Computed values

the Ta-Cu compound Ta3Cu (Cmmm, orthorhombic) was studied in mBEEF, where its density of states within about 0.2 eV of the Fermi energy equals 0.833 states/eV per atom and its average Fermi velocity equals 4.267 10⁵ m/s.